First-principles data

Compound	Symmetry	Method	Result
SrOF	#12	DD-RSH-CAM	calculated band-gap energy 8.56 eV
CsKLi4LaAcAs4	#8	DFT (PBEsol)	formation energy from the elements -0.89 eV per atom